Calculated properties

Within GGA-PBE, Co2CrFe3O8 (R-3m, no. 166) ((0001)-plane biaxial strain: +0.75%) is found to have a strain normal to the (0001) plane of -0.607 %. ScInN2 (P3m1, no. 156) ((0001)-plane biaxial strain: +0.75%) was studied in GGA-PBEsol, where its strain normal to the (0001) plane equals -1.059 %. Within PBE+D3(BJ), SmSI-type HfNCl ((0001)-plane biaxial strain: +1.6%) is found to have a strain normal to the (0001) plane of -1.185 %. SbVAs2F2 (P-6m2, no. 187) ((0001)-plane biaxial strain: -4.5%) was studied in PBE+D3(BJ), where its strain normal to the (0001) plane equals 1.274 %.